| Compound | Case | Method | Remark | QCC C_Q for Zn-67 [MHz] |
|---|---|---|---|---|
| amorphous InGaZnO4 | Zn atom (bonded to 4 O; 2.46 Å from the defect) at interstitial H (charge +1; as a hydroxyl; nearest metals Zn at 2.3 Å, Zn at 2.5 Å, In at 2.5 Å, In at 2.6 Å and In at 2.8 Å) | LAK on r2SCAN geometries | such values missed their lab check; a learned potential made the glass | -22.8 |